According to r²SCAN, YPd4Cu2Si (R-3m, rhombohedral) ((0001) biaxial strain, ε = -0.75%) has a strain along the (0001) plane normal of 0.979 %. According to optPBE-vdW, In2AsPS6 (Pmmm, orthorhombic) has a directionally averaged hole effective mass (harmonic mean) of 1.068 m_0 and a configurational energy (Imm2 ordering taken as zero) of 0.083 meV/atom.